Crystal & Space group & System & Method & Remark & Result \\
\hline
RbScTe2 & No. 194 & (11-20) surface, 10.6 Å thick film & DFT-HSE06 & - & E_vac − E_VBM 4.5 eV \\
In6CPN & P-1 & - & PET-MAD-S 1.6 (machine-learned potential) & - & S-wave velocity of the polycrystalline material 1.702 km s⁻¹; elastic Debye temperature θD 209.2 K \\
Ga6InP3Sb4 & No. 8 & neutral antisite Ga on the P sublattice (GaP) (site 1 of 3), pure-element reservoirs, 42-atom supercell & r2SCAN+SOC & doubtful: it includes the strain energy of another functional's geometry & formation energy 1.3 eV \\
CrRh8 & - & (100) film, about 8 Å thick ({110} on the underlying cubic axes) & DFT-r2SCAN & - & near-Fermi-level density of states (DOS, window half-width ≈ 0.2 eV) 1.158 states/eV per atom \\